r2SCAN+rVV10 run on AgBr6NaRb2 (I4/m, tetragonal) finished: mass per unit volume = 4.07 g/cc, energy relative to the most stable decomposition products = 82 meV/atom, cohesion energy = 2.70 eV/atom
DFT-r2SCAN run on CMg2Nb2 (P-3m1, trigonal) finished: mass per unit volume = 4.75 g/cc, energy relative to the most stable decomposition products = 53 meV/atom, cohesion energy = 5.07 eV/atom, N(E_F) = 0.36 per eV per atom
r2SCAN+U run on MoNa2O6Se (P213, cubic) finished: mass per unit volume = 3.67 g/cc, energy relative to the most stable decomposition products = 38 meV/atom
DFT-r2SCAN run on Fe2Ge2La (I4/mmm, tetragonal) finished: mass per unit volume = 7.18 g/cc, energy relative to the most stable decomposition products = 43 meV/atom, cohesion energy = 4.64 eV/atom, N(E_F) = 0.55 per eV per atom
HSE06+D3 run on PI5 (phosphorus pentaiodide) (P63/mmc, hexagonal) finished: mass per unit volume = 5.06 g/cc, energy relative to the most stable decomposition products = 202 meV/atom
DFT-r2SCAN run on Bi6O11 (C2), no spin finished: mass per unit volume = 8.93 g/cc, cohesion energy = 3.73 eV/atom
DFT-r2SCAN run on F6Li2RbY (P21, monoclinic) finished: mass per unit volume = 3.96 g/cc, cohesion energy = 4.93 eV/atom
r2SCAN+rVV10 run on Ba2Sb (I4/mmm, tetragonal) finished: mass per unit volume = 5.15 g/cc, energy relative to the most stable decomposition products = 22 meV/atom, cohesion energy = 3.52 eV/atom, N(E_F) = 0.45 per eV per atom; vs measured: density 5.23 g/cm³ (La2Sb type, X-ray diffraction)